According to HSE06 hybrid DFT, a Si dangling bond (backed by two Si and one O) with As in place of the Si near the interface of Al2O3 on Si(001) (0.6 Å into the Si from interface 2, the lower (001) face of Si against Al2O3) (remark: one site in one model; not checked against measurements) has a passivation reaction energy (negative if exothermic) exchanging atoms with grey As and Si (Fermi level at mid-gap of Si) of -0.89 eV.

According to r2SCAN with semicore states, an O atom (bonded to 1 Ga and 2 Zn at 1.81 to 1.94 Å) in amorphous Ga-Zn-O with Ga:Zn = 1:1 (defect-free, quenched sample 8) (remark: such values missed their lab check; a learned potential made the glass; the sign means little, as η is near 1) has a ¹⁷O quadrupole coupling constant (C_Q) of 3.71 MHz.

According to rev-vdW-DF2//r2SCAN+rVV10, the reaction Si(SiH3)4(g) → Si(SiH3)3* + SiH3* (dissociative adsorption; the two halves go to facing atoms of two dimer rows) at whichever two nearby dimer atoms give the lowest path (bare Ge and bare Ge) on bare germanium (001) wafer surface, 2×1 reconstructed (2.56 nm² cell) (remark: r2SCAN+rVV10 missed its lab check on barriers) has an E_a from the adsorbed state of 0.72 eV, a transition state energy with respect to the isolated reactants of -0.02 eV, a reverse barrier of 1.66 eV and an energetic span of the reaction path (largest rise from any state to a later one) of 0.72 eV.

At the harmonic transition-state theory on r2SCAN+rVV10//rev-vdW-DF2 level, the reaction Al(CH3)3* → Al(CH3)2* + CH3* on Rh(211) precovered with 7.5 CH3 per nm² (1.07 nm² cell) (remark: the same calculation in rev-vdW-DF2 missed its lab check on clean surfaces' barriers; an adsorbed state may be short-lived; it may split as it lands; the layer rearranges into a higher form than its reference, and a lower one may exist; the slab's lower magnetic state isn't used; may be too fast, as any rise to the separated fragments isn't counted) shows a log10(k_1/s⁻¹), forward step, T = 200 °C of 2.1, a log10(k_1/s⁻¹), forward step, T = 300 °C of 3.4 and a log10(k_1/s⁻¹), forward step, T = 400 °C of 4.3.

At the PBEsol ΔSCF on r2SCAN+rVV10 geometries level, a C atom (bonded to 3 H and N; C-N 1.47 Å; one of 4 alike) of intact adsorbed Sn(NMe2)4 on clean (111) surface of aluminum (coverage 0.91 per nm²) (remark: not checked against measurements; partly dissociated, with a bond stretched by over 18%; at best metastable, as a reacted form is lower) shows a Fermi-referenced carbon 1s binding energy plus the adsorbate-free surface's work function, minus the 1s binding energy of carbon bonded to 3 H and N in gaseous Sn(NMe2)4 of -1.49 eV.

According to DD-r2SCAN, Pt replacing Ti in antiferrodistortive SrTiO3 (net spin 1 μB at charge +1 and 0 μB at charge 0) (remark: the carrier changes its orbital on the way; depends on the cell's size; may include a distortion of the host itself; from an extrapolated curve; such barriers missed their lab check, and real ones can be far lower) has a classical thermal barrier for hole capture from the 1D configuration-coordinate model, starting charge state 0 of 0.00 eV.

According to RPBE//rev-vdW-DF2, an adlayer of C2H5 on Al/Cu-terminated θ-CuAl2(101) (1.41 nm² cell) (remark: not checked against measurements) has an E_f per adsorbate at 7.1 nm⁻² (average, referenced to CH4(g) and H2(g)) of 2.13 eV.

According to RPBE on rescaled r2SCAN geometries, interstitial H in Ti5Si3 (P63/mcm) (under 1 bar of H2, if no compound forms) (remark: not checked against measurements) has a common logarithm of the equilibrium H-to-host atom ratio in solid solution at 800 °C of -2.1.

According to ωB97M-V//r2SCAN+rVV10, the reaction N-H* + HfCl4 → N-HfCl3* + HCl (first ligand exchange) on β-Si3N4 (0001) surface with NH2 and NH densities of 6.0 and 6.0 nm⁻², respectively (1.50 nm² cell) (remark: r2SCAN+rVV10 missed its lab check on barriers; a higher saddle may lie on the way; a lower path may exist) has a reaction barrier, largest energy increase from a minimum to a saddle of 0.83 eV.

At the optB86b-vdW on r2SCAN geometries level, Sc diffusion by exchange with a vacancy in TaN (P-62m) (on Ta's site, paired with a vacancy of Ta) (remark: not checked against measurements; may not be converged with the cell's size) shows an impurity–vacancy binding energy (positive if attractive) of -0.34 eV.

At the r2SCAN+rVV10 level, the reaction OH* + aniline → NHPh* + H2O (surface group's replacement) on hydroxylated hexagonal La2O3(0001), with 10.0 OH per nm² (1.20 nm² cell) (remark: the product isn't quite the equation's) shows a difference in zero-point energy between the separated products and the separated reactants (products minus reactants) of -0.09 eV.

At the r2SCAN+rVV10 level, the reaction CBr4(g) → CBr3* + Br* (dissociative adsorption) at two atoms of one trimer (bare As and bare As) on clean GaAs(111)B-(2×2) surface (1.66 nm² cell) (remark: a structure isn't fully relaxed) shows a difference in zero-point energy between the transition state and the adsorbed state of -0.02 eV and a zero-point vibrational contribution to the energy of the activated complex, relative to the separated reactants of -0.01 eV.

At the r2SCAN on HSE06 geometries level, Au on Si's site next to interstitial Mn in diamond cubic Si (Fd-3m) (charge 0, spin 2, about Cs symmetry, nucleus: Si with 4 Si at 2.32 to 2.36 Å, 4.83 Å from the atom with the most spin) (remark: sensitive to the k-mesh; the isotropic part lacks core polarization) shows an A_iso(²⁹Si) of -14.0 MHz and an anisotropic ²⁹Si hyperfine constant b (A∥ = a + 2b) of -1.64 MHz.

According to r2SCAN+rVV10 on rev-vdW-DF2 geometries, an ordered monolayer of the phosphonic acid C11H25O4P (R-PO(OH)2 → RPO3H* + ½ H2, R = 11-hydroxyundecyl) on (110) face of bare tantalum (remark: not checked against measurements; a small difference, which magnifies errors) has a grafting energy per additional molecule between grafting densities of 3.72 and 4.35 nm⁻² (negative = favourable) of -4.0 eV and a grafting energy per additional molecule between grafting densities of 4.35 and 5.21 nm⁻² (negative = favourable) of -3.5 eV.

At the ωB97M-V with measured sublimation enthalpies level, the reaction MoH2Cp2(g) + 1/3 NH3(g) → Mo(s) + 1/4 CH2CHCCH(g) + 3 CH3CCH(g) + 1/6 N2(g) (remark: this method missed its lab check) shows a reaction enthalpy at 298 K of 3.68 eV.

According to ωB97M-V/SMD//B3LYP-D4, Si(OH)3-F + H3O⁺(aq) (acid hydrolysis, Si–F cleavage) (6 further explicit waters, etchant at 1 mol/L, associative path) (remark: this method missed its lab check; probably too high, as the hydronium must stay beside the bond) has a G_rel of the reactant complex (RC) at 25 °C, with the infinitely separated reactants set to zero of 19.3 kJ/mol, an activation free energy from the separated reactants to the first transition state (Si–O bond formation) at 25 °C of 46.9 kJ/mol, a Gibbs free energy of the first intermediate (adduct) relative to the separated reactants at 25 °C of 36.4 kJ/mol, a Gibbs energy ΔG of the 2nd intermediate (addition complex) relative to the infinitely separated reactants at 25 °C of 55.2 kJ/mol, a Gibbs energy ΔG at 25 °C of the third TS referenced to the separated reactants (Si–F bond rupture accompanied by 2 hydrogen transfers) of 77.0 kJ/mol and a Gibbs energy ΔG of the post-reactive complex relative to the reactants at infinite separation (25 °C) of 50.1 kJ/mol.

According to RPBE//rev-vdW-DF2, the reaction IrCl(CO)3* → IrCl(CO)2* + CO* on Si-terminated IrSi(011) (axes b < a < c) precovered with 7.6 CH3 per nm² (1.57 nm² cell) (remark: an adsorbed state may be short-lived; the layer rearranges into a higher form than its reference, and a lower one may exist; the reactant is unbound in this method, so this means little) has a reaction barrier measured from the adsorbed reactant of 2.73 eV.

At the r2SCAN meta-GGA level, an O atom (bonded to 1 In, 2 Ga and 1 Zn; 3.86 Å from the defect) at interstitial H (charge -1; as H on metal; nearest metals In at 1.8 Å, In at 2.3 Å, In at 2.7 Å, In at 3.0 Å and Ga at 3.2 Å) in amorphous In-Ga-Zn oxide (In:Ga:Zn = 3:1:1) (remark: not checked against measurements; a learned potential made the glass; usually not the lowest form at this charge; without the cell's charged background, about 0.2 eV higher per unit of positive charge; with the core hole its sign may differ) shows an O 1s binding energy shift in the initial-state approximation, relative to the O mean in the pristine film of 0.17 eV and an O 1s binding energy shift without final-state effects, relative to the same atom in the absence of the defect of -0.05 eV.

According to r2SCAN on r2SCAN+rVV10 geometries, a Zn atom (in HOZn; bonded to O, and to 2 O of the surface) of the adsorbed product of the step O-ZnEt* + H2O → O-Zn(OH)* + C2H6 (earlier: ZnEt2 binds at O-H and loses Et as C2H6) on hydroxylated rutile SnO2(110), 4.7 OH_t and 4.7 OH_b per nm² (coverage 0.78 per nm²) (remark: the product may have lower forms) has a Bader charge on Zn in the ground state of 1.26 e, a Q_Bader of Zn (final state, incl. core-hole charge) of 1.87 e and a gain in QTAIM electron population of the adsorbate due to the core hole (exaggerates the charge transfer) of 0.28.

According to r2SCAN on r2SCAN+rVV10 geometries, a Cl atom (bonded to Mo) of intact adsorbed MoO2Cl2 on hydroxylated m-HfO2(001) at a bridging OH coverage of 7.6 nm⁻² (coverage 0.95 per nm²) has a Bader charge on Cl in the ground state of -0.48 e, a Q_Bader of Cl (final state, incl. core-hole charge) of 0.13 e and a gain in QTAIM electron population of the adsorbate due to the core hole (exaggerates the charge transfer) of 0.25.

At the r2SCAN+rVV10 on rev-vdW-DF2 geometries level, an ordered monolayer of the amine C6H7N (R-NH2 → RNH2*, R = phenyl) on bare CoSi2(111), ending in a Si-Co-Si trilayer (3.28 molecules per nm², 2 per cell) (remark: not checked against measurements) shows a work function of the unfunctionalized surface of 5.34 eV.

According to RPBE//r2SCAN+rVV10, the reaction O-Zr(NEtMe)3* + H2O → O-Zr(NEtMe)2(OH)* + HNEtMe (co-reactant's ligand exchange; following O-H* + Zr(NEtMe)4 → O-Zr(NEtMe)3* + HNEtMe; the grafted Zr is bonded to one O and one OH of the surface) on amorphous Ta2O5 with 4.7 OH per nm² (1.27 nm² cell) (remark: r2SCAN+rVV10 missed its lab check on barriers; a barrierless path may exist; a higher saddle may lie on the way; a lower path may exist; one patch of a glass that a learned potential made; other bonds change too; the saddle covers only a later part of the step) has an activation barrier from the start of the path of -0.08 eV and a transition state energy with respect to the isolated reactants of -0.58 eV.

According to optB88-vdW//rev-vdW-DF2, the formation of cyclo[CH2CHCHCHCHCH]* and H* from 1,3-cyclohexadiene adsorbed on Ir(100) (chd: 1,3-cyclohexadiene) (remark: the same calculation in rev-vdW-DF2 missed its lab check) has a reaction barrier measured from the adsorbed reactant of 0.19 eV and a transition-state energy relative to the gas-phase reactant of -2.65 eV.

At the r2SCAN ΔSCF level, an O atom (of a hydroxyl; neighbours Zn at 1.93 Å (which has 4 O), In at 2.06 Å (5 O); H at 0.972 Å; 0.97 Å from the defect) at interstitial H (charge -1; as a hydroxyl; nearest metals In at 2.5 Å, Zn at 2.7 Å, Zn at 2.7 Å, In at 3.6 Å and Ga at 3.6 Å) in reduced-density amorphous InGaZnO4 (ρ = 4.75 g cm⁻³) (remark: a learned potential made the glass; metals trap two of the electrons, and in HSE06 such forms are almost never as stable as charge +1; without the cell's charged background, about 0.2 eV higher per unit of positive charge) shows a ΔE_B(O 1s) with respect to the pristine-film O average of 1.04 eV.